- CuH (space group P6_3mc), (0001) in-plane biaxial strain of +2.4%, no out-of-plane cell relaxation: DFT (LDA) mean electron mass 0.16 m_e
- BaSr3Zr4O12 (space group P-42m): rev-vdW-DF2 theoretical band gap 3.58 eV